{"formula": "CoCu2Ni3", "case": "(0001) slab, t ≈ 12 Å, outermost Ni atoms replaced with Pt", "xc": "MGGAC", "net magnetic moment [μB per atom]": 0.48}